Simulation summary

Compound & Theory & Hirshfeld charge on the Ti in the first product [e] & O-H distance (new bond in the second product) [Å] & O-H Mayer bond order (new bond in the second product) & Hirshfeld charge on the O in the second product [e] \\
\hline
gas-phase abstraction Ti(N(CH3)2)2Cl2 + O → Ti(CH3NCH2)(N(CH3)2)Cl2 + OH & ωB97X-D3(BJ) & 0.38 & 0.98 & 0.99 & -0.17 \\